Calculated properties

PET-MAD, harmonic (on a structure that the potential relaxed and DFT didn't) gives Re3SiAs6 (space group Fmm2) (element: Si) a frequency of the softest zone-centre optic mode with a machine-learning interatomic potential (negative when imaginary) of 105 1/cm, a MLIP highest zone-center phonon frequency without the non-analytical correction of 308 1/cm, a lowest phonon frequency at cell-doubling wavevectors from a machine-learning potential (negative if imaginary) of 68 1/cm, a MLIP minimum phonon frequency ω_min (negative if imaginary, otherwise 0) of 0 1/cm, a highest phonon frequency from a machine-learned interatomic potential of 308 1/cm and an average vibrational frequency calculated with a machine-learned force field of 184 1/cm.
r²SCAN gives Na2Au2In (space group P-3m1, no. 164) a theoretical E_gap of 0.00 eV.
GGA-PBE predicts that Cs3CoI5 (space group Fm-3m, no. 225) has a largest site-resolved magnetic moment of 2.31 μ_B, a μ_0M_s of 0.00 T and a lowest energy among non-FM spin configurations, referenced to FM of -1 meV per magnetic atom.
r²SCAN predicts that HfMnPd2 (space group Fm-3m, no. 225) has a largest site-resolved magnetic moment of 4.25 μ_B, a μ_0M_s of 0.81 T, a magnitude of the spin polarisation of the Fermi-level density of states of 4 % and a lowest energy among non-FM spin configurations, referenced to FM of 12 meV per magnetic atom.